First-principles data

r²SCAN run on monoclinic Mg₃Pd₂Ga₄ [C2/m, #12] finished: 46 component of the elastic stiffness tensor in Voigt notation = -13.9 GPa